DFT results

r2SCAN+U and PBEsol+U run on nickel gallium sulfide Ni2GaS3 (Cc, no. 9) finished: elastic constant (C46) = -8.3 GPa